Computed values

r²SCAN gives trigonal CsV₂AsO₈ (#147) a V–O nearest-neighbor distance of 1.61 angstrom, an As–O nearest-neighbor distance of 1.82 angstrom and a Cs–O nearest-neighbor distance of 3.15 angstrom. r²SCAN predicts that CePaTi2O8 (I-4) has a Ti–O nearest-neighbor distance of 1.84 angstrom, a Pa–O nearest-neighbor distance of 2.27 angstrom and a Ce–O nearest-neighbor distance of 2.40 angstrom. r2SCAN+rVV10 gives orthorhombic Fr₂SiAs₂ (#72) a Si–As nearest-neighbor distance of 2.39 angstrom and a Fr–As nearest-neighbor distance of 3.62 angstrom. r²SCAN gives LaRuPtGe2 (P4/nmm) a Ru–Ge nearest-neighbor distance of 2.47 angstrom, a Pt–Ge nearest-neighbor distance of 2.52 angstrom and a La–Ru nearest-neighbor distance of 3.28 angstrom. r²SCAN predicts that Na3OsN3 (Cmcm) has an Os–N nearest-neighbor distance of 1.75 angstrom and a Na–N nearest-neighbor distance of 2.44 angstrom. r²SCAN predicts that rhombohedral Cs₂PaMo₃O₁₂ (#166) has a Mo–O nearest-neighbor distance of 1.91 angstrom, a Pa–O nearest-neighbor distance of 2.17 angstrom and a Cs–O nearest-neighbor distance of 3.32 angstrom. r²SCAN predicts that SrPd5P2 (Immm) has a Pd–P nearest-neighbor distance of 2.30 angstrom and a Sr–P nearest-neighbor distance of 3.21 angstrom. r2SCAN+rVV10 gives orthorhombic K₂[B(OH)₃](C₂O₄) (#62) a H–O nearest-neighbor distance of 0.98 angstrom, a C–O nearest-neighbor distance of 1.25 angstrom, a B–O nearest-neighbor distance of 1.36 angstrom and a K–O nearest-neighbor distance of 2.67 angstrom. r²SCAN predicts that tetragonal Ba₂Pd₄SnAs₃ (#115) has a Pd–As nearest-neighbor distance of 2.60 angstrom, a Pd–Sn nearest-neighbor distance of 2.67 angstrom and a Ba–Pd nearest-neighbor distance of 3.41 angstrom. r2SCAN+rVV10 gives K2MgCdSb2 (P-4m2) a Cd–Sb nearest-neighbor distance of 2.94 angstrom, a Mg–Sb nearest-neighbor distance of 2.94 angstrom and a K–Sb nearest-neighbor distance of 3.57 angstrom. r²SCAN predicts that Ba2Be2O(BO3)2 (P-6c2) has a B–O nearest-neighbor distance of 1.38 angstrom, a Be–O nearest-neighbor distance of 1.59 angstrom and a Ba–O nearest-neighbor distance of 2.70 angstrom. r2SCAN+rVV10 gives monoclinic BaLa₅Te₆ (#12) a La–Te nearest-neighbor distance of 3.20 angstrom and a Ba–Te nearest-neighbor distance of 3.34 angstrom. r2SCAN+rVV10 predicts that rhombohedral LaHI₂ (#160) has a La–H nearest-neighbor distance of 2.43 angstrom and a La–I nearest-neighbor distance of 3.27 angstrom. r²SCAN gives orthorhombic Ca₃Cu₂Ge₂ (#57) a Cu–Ge nearest-neighbor distance of 2.52 angstrom, a Ca–Ge nearest-neighbor distance of 2.94 angstrom and a Ca–Cu nearest-neighbor distance of 2.95 angstrom. r²SCAN gives CoNi (P-3m1) a shortest Co–Co distance of 2.43 angstrom and a shortest Ni–Ni distance of 2.47 angstrom. r²SCAN gives tetragonal ZrTi₃Co₄ (#123) a Ti–Co nearest-neighbor distance of 2.60 angstrom and a Zr–Co nearest-neighbor distance of 2.68 angstrom. r2SCAN+rVV10 predicts that monoclinic La₄BiSb₂Se (#10) has a La–Se nearest-neighbor distance of 3.19 angstrom, a La–Sb nearest-neighbor distance of 3.20 angstrom and a La–Bi nearest-neighbor distance of 3.24 angstrom. r²SCAN gives Mg2Zr3TiC2 (P3m1) a Ti–C nearest-neighbor distance of 2.15 angstrom, a Zr–C nearest-neighbor distance of 2.27 angstrom, a Mg–Ti nearest-neighbor distance of 3.20 angstrom and a shortest Mg–Mg distance of 3.28 angstrom. r²SCAN gives Ru2Zn6Ga (C2/m) a Ru–Ga nearest-neighbor distance of 2.48 angstrom and a shortest Zn–Zn distance of 2.54 angstrom. r2SCAN+rVV10 gives K2CdSnBr6 (R3) a Cd–Br nearest-neighbor distance of 2.75 angstrom, a Sn–Br nearest-neighbor distance of 2.91 angstrom and a K–Br nearest-neighbor distance of 3.24 angstrom. r²SCAN predicts that trigonal CsRb₃Na₈ (#156) has a shortest Na–Na distance of 3.81 angstrom, a Rb–Na nearest-neighbor distance of 4.51 angstrom and a Cs–Na nearest-neighbor distance of 4.52 angstrom. r2SCAN+rVV10 predicts that C7H7NO3S (P-1) has a C–H nearest-neighbor distance of 1.08 angstrom, an O–N nearest-neighbor distance of 1.23 angstrom, a shortest C–C distance of 1.38 angstrom and an O–S nearest-neighbor distance of 1.50 angstrom. r2SCAN+rVV10 gives CuNb2Se6 (C2/m) a Cu–Se nearest-neighbor distance of 2.38 angstrom and a Nb–Se nearest-neighbor distance of 2.60 angstrom. r²SCAN predicts that cubic AuCdSb (#216) has an Au–Cd nearest-neighbor distance of 2.86 angstrom and an Au–Sb nearest-neighbor distance of 2.86 angstrom.